DFT results

| formula | symmetry | system | method | computed smallest direct gap [eV] |
|---|---|---|---|---|
| C8H8As2Se2 | C2/c | at 3 GPa | r2SCAN+D3(BJ) | 0.616 |
| CrInO4 | P-3m1 | - | DD-r2SCANH | 3.999 |